| Compound | Case | Theory | Remark | Result |
|---|---|---|---|---|
| amorphous In-Ga-Zn oxide (In:Ga:Zn = 10:1:1) | In atom (neighbours O at 2.11, 2.17, 2.21 and 2.43 Å; H at 1.74 Å; nearest metal Ga at 3.09 Å; 1.74 Å from the defect) at an O vacancy with one H 2.5 Å away (charge -1; as H on metal; the missing O was bonded to 3 In and 1 Ga; the metals nearest to the vacant site are Ga at 1.6 Å, In at 2.1 Å, In at 2.2 Å, In at 2.4 Å and In at 3.6 Å) | LAK ΔSCF on r2SCAN geometries | not checked against measurements; a learned potential made the glass; the structure isn't a minimum in HSE06; metals trap two of the electrons, and in HSE06 such forms are almost never as stable as charge +1; without the cell's charged background, about 0.2 eV higher per unit of positive charge | In 3d BE shift vs. mean In BE of the defect-free film 0.24 eV |
| N2H4* dissociation to NH2NH* + H* on F/Rh(111) with 11.9 F atoms/nm² | periodic surface cell of 1.01 square nanometres | optB88-vdW//rev-vdW-DF2 | the same calculation in rev-vdW-DF2 missed its lab check on clean surfaces' barriers; a lower path, on which other bonds change too, may exist | forward barrier Ea,fwd, referenced to the adsorbed reactant 2.49 eV; activation barrier for the back reaction starting from separately adsorbed products 1.25 eV; transition-state energy relative to that on the clean surface, both referenced to the gas phase -0.10 eV |